With r2SCAN meta-GGA, we obtain for Pt12Cu3Ga [P4/mmm] a density of states at the Fermi level of 0.80 per eV per atom.
With r2SCAN meta-GGA, we obtain for HfZrRu [I4mm] a density of states at the Fermi level of 0.91 per eV per atom.
With r2SCAN meta-GGA, we obtain for Nb2VSi6 [C222] a density of states at the Fermi level of 0.41 per eV per atom.
Calculations on Rb3Ag2NiBr9 [P-3m1] with r2SCAN+U+rVV10 yield a density of states at the Fermi level of 0.24 per eV per atom.
With r2SCAN meta-GGA, we obtain for LaYSn6 [P4/mmm] a density of states at the Fermi level of 0.62 per eV per atom.
With r2SCAN+rVV10, we obtain for Cu2ZnGeTe4 [I-4] a density of states at the Fermi level of 0.013 per eV per atom.
With r2SCAN meta-GGA, we obtain for MnPt5Sn [P4/mmm] a density of states at the Fermi level of 0.51 per eV per atom.
With r2SCAN meta-GGA, we obtain for Pt2InS3 [P-3m1] a density of states at the Fermi level of 0.26 per eV per atom.